Calculated properties

r2SCAN run on CeNi [No. 63] finished: site moments (Ce) = 0.73 μB, site moments (Ni) = -0.06 μB
r2SCAN run on K₂EuTa₅O₁₅ [No. 55] finished: site moments (Eu) = 6.11 μB
r2SCAN+U run on NiPtNbO₆ [No. 102] finished: site moments (Ni) = 1.73 μB, site moments (Pt) = 0.27 μB
r2SCAN run on Li₄Ce₃ZrSe₈ [No. 166] finished: site moments (Ce) = 1.05 μB, site moments (Zr) = 0.43 μB